Simulation summary

As$_{2}$InSe$_{4}$Cl [C2/m, no. 12] by PBEsol -> volume 24.1 Å3/atom
Sn$_{4}$Se$_{3}$Te [Cmmm, no. 65], (010) in-plane biaxial strain of +2.4% by PET-OMat-S (machine-learned potential) -> strain energy 11.77 meV/atom, mean in-plane normal stress in the tension-positive convention 2.536 GPa
Sc3In3SnSe8 [R-3m], at 2 GPa by HSE06 -> calculated bandgap energy 0.00 eV
TiMgBr$_{6}$ [R-3, no. 148] by PBEsol -> B$_{0}$ 25 GPa
Nb$_{2}$ScLuSi$_{2}$ [P2$_{1}$/m, no. 11] by PBEsol -> calculated bandgap energy 0.00 eV
Al$_{2}$ScLaO$_{6}$ [P-3m1, no. 164] by GW (G0W0 from r²SCAN) -> onset of the high-absorption region (α ≥ 10/μm) 6.200 eV, optical reflectivity at a wavelength of 589 nm 10.32 %, real part of the complex refractive index at 589 nm 1.946, extinction coefficient κ (λ = 589 nm) 0.000, real part of the complex refractive index at 193 nm 2.477, extinction coefficient κ (λ = 193 nm) 0.247
Zn$_{2}$Pd$_{3}$NiCa$_{4}$ [C2, no. 5] by HSE06 -> calculated bandgap energy 0.00 eV
Pd$_{8}$Mo [I4/mmm, no. 139], (001) in-plane biaxial strain of -0.75% by HSE06 -> calculated bandgap energy 0.00 eV